Computed values

| formula | symmetry | case | functional | result |
|---|---|---|---|---|
| CuHfGe(001) slab | Pnma | sites: 1 | RPA, on RPBE's structures | adsorption energy of O in the RPA -2.59 eV |
| Pd5SmAs(001) slab | P4/mmm | sites: 1 | RPA, on RPBE's structures | adsorption energy of O in the RPA 1.49 eV; adsorption energy of CO in the RPA -0.82 eV; adsorption energy of O less that of CO in the RPA 2.31 eV |
| Pt2GeBi3(001) slab | P21 | sites: 1 | RPA, on RPBE's structures | adsorption energy of O in the RPA 0.67 eV; adsorption energy of OH in the RPA 0.57 eV; adsorption energy of O less that of OH in the RPA 0.09 eV |
| Cu4Rh(0001) slab | R-3m | sites: 1 | RPA, on RPBE's structures | adsorption energy of O in the RPA 0.33 eV; adsorption energy of OH in the RPA -0.28 eV; adsorption energy of O less that of OH in the RPA 0.60 eV |